N dangling-bond defect (two Si back bonds) near the nitrogen-incorporated SiO2/Si(110) interface, 0.3 Å into the amorphous SiO2 from interface 2, total charge 0, reaction: N-H + H′2 → N-H′ + HH′ | HISS + transition-state theory with a kT/h prefactor (remark: one path at one site in one model; the same calculation in HSE06 missed its lab check) | order of magnitude, log10(k/s⁻¹), of the forward rate with zero-point vibrational energy correction at 125 °C -29.0 | order of magnitude, log10(k/s⁻¹), of the forward rate with zero-point vibrational energy correction at 400 °C -11.6 | log10(k_rev/s⁻¹) with zero-point energy correction at 125 °C -29.0 | log10(k_rev/s⁻¹) with zero-point energy correction at 400 °C -11.6